Calculated properties

When the third transition state in the aqueous cleavage of the Zr-N bond of Zr(OH)3-NH2 (a cluster model of the oxidised surface of a nitride of Zr) by H3PO4 (3 further explicit waters, etchant at 1 mol/L, a path on which the metal first binds the new group; at this point: Zr-N breaks and H transfer) is calculated with ωB97M-V/SMD//B3LYP-D4, the Zr-N Wiberg bond order (bond to the leaving group) is 0.10, the intrinsic atomic orbital charge on the central Zr is 1.74 e and the intrinsic atomic orbital charge on the leaving N is -0.84 e. We ran ωB97M-V/SMD//B3LYP-D4 on the second intermediate in the aqueous cleavage of the Zr-N bond of Zr(OH)3-NHZr(OH)3 (a cluster model of the oxidised surface of a nitride of Zr) by HF2⁻ (3 further explicit waters, etchant at 1 mol/L, a path on which the metal first binds the new group; at this point: with the bond whole and a new group other than water on the metal) and found that its Zr-N Wiberg bond order (bond to the leaving group) is 0.45, its intrinsic atomic orbital charge on the central Zr is 1.77 e and its intrinsic atomic orbital charge on the leaving N is -1.00 e. When the first transition state in the aqueous cleavage of the Zr-N bond of Zr(OH)3-NHZr(OH)3 (a cluster model of the oxidised surface of a nitride of Zr) by HF with H3O⁺ (3 further explicit waters, etchant at 1 mol/L, its parts already together, a path on which the metal first binds the new group; at this point: Zr-F forms) is calculated with ωB97M-V/SMD//B3LYP-D4, the Zr-N Wiberg bond order (bond to the leaving group) is 0.51, the intrinsic atomic orbital charge on the central Zr is 1.79 e, the intrinsic atomic orbital charge on the leaving N is -0.95 e and the Zr-F Wiberg bond order (forming bond) is 0.08. We ran ωB97M-V/SMD//B3LYP-D4 on the transition state in the aqueous cleavage of the Zr-N bond of Zr(OH)3-NH2 (a cluster model of the oxidised surface of a nitride of Zr) by water (3 further explicit waters, in pure water, hydrolysis; at this point: Zr-N breaks) and found that its Zr-N Wiberg bond order (bond to the leaving group) is 0.09, its intrinsic atomic orbital charge on the central Zr is 1.74 e and its intrinsic atomic orbital charge on the leaving N is -0.84 e.